bare W(110), reaction [C2H5S]* + Hf(NMe2)4 → NMe2* + [C2H5S]Hf(NMe2)3 (Hf(NMe2)4 = tetrakis(dimethylamido)hafnium) at a full inhibitor layer of diethyl disulfide (bound by Et2S2 → 2 C2H5S*; 2.7 per nm²), less one molecule per cell,, 1.48 nm² cell; r2SCAN+rVV10 (remark: an unconfirmed saddle); dTS(Hf–S), reacting atoms: 2.92 angstrom; dTS(Hf–N), reacting atoms: 3.54 angstrom; dTS(N–W), reacting atoms: 2.08 angstrom